Formula	Space group	Case	Method	Remark	Result
orthorhombic SrRhSi2 (strontium rhodium silicide)	No. 63	elements: metals	r²SCAN	-	ΔE for the lowest-energy site swap of two unlike atoms 0.53 eV
tetragonal ordered Ga0.5Al0.5Sb	No. 115	-	r2SCAN+rVV10	-	volume per atom 29 Å³ per atom
tetragonal HfNi4As2 (hafnium nickel arsenide)	No. 136	-	r²SCAN	-	volume per atom 13 Å³ per atom
orthorhombic intermetallic CrRh5	No. 65	-	OFR2	-	volume per atom 13 Å³ per atom
monoclinic ZrNbTe4 (zirconium niobium telluride)	No. 12	(100) face	rev-vdW-DF2	-	workfunction 4.9 eV
tetragonal intermetallic GaPb4	No. 87	interstitial H atom (H(i))	r²SCAN	in a cell of 10 atoms	Eb of one added H atom -0.55 eV; ΔV_rel(H_i) 7.2 Å3
hexagonal intermetallic Zr5Ga4	No. 193	-	r²SCAN	-	total magnetic moment per atom 0.0 Bohr magnetons per atom
tetragonal intermetallic MnCo2Ga3	No. 123	-	r²SCAN	-	Wulff shape elongation 1; equilibrium morphology flatness 1.039; average surface energy of the equilibrium crystal shape 1.39 J/m²; ΔEf (5 nm particle) -0.034 eV/atom; ECS sphericity 0.91
cubic double perovskite OsCaBa2O6	-	neutral vacant O site (Va(O))	r²SCAN	-	change in total cell magnetization due to one vacancy 2 Bohr magnetons
hexagonal Er5Ge3N	No. 193	-	r²SCAN	-	volume per atom 21 Å³ per atom
tetragonal intermetallic MgAgHg	No. 107	-	r²SCAN	-	total magnetic moment per atom 0.0 Bohr magnetons per atom
BaSnO2	P21/c	-	r²SCAN	-	volume per atom 20 Å³ per atom